compound, system, functional, remark, In 1s BE shift (initial state only) vs. mean In BE of the defect-free film [eV], "ΔEB(In 1s, initial state) with respect to the same site in the defect-free cell [eV]"
low-density amorphous structure of InGaZnO4 at 5.53 grams per cubic centimetre, "In atom (bonded to 5 O and 1 H; to 5 O without the defect; 2.07 Å from the defect) at an O vacancy holding one H (charge +1; as H on metal; the missing O was bonded to 3 In and 1 Ga; nearest metals Ga at 1.9 Å, In at 2.2 Å, In at 2.4 Å, In at 2.6 Å and Zn at 3.3 Å)", r2SCAN, "not checked against measurements; a learned potential made the glass; includes a lasting rearrangement of the glass; without the cell's charged background, about 0.2 eV higher per unit of positive charge; with the core hole its sign may differ", -0.11, 0.14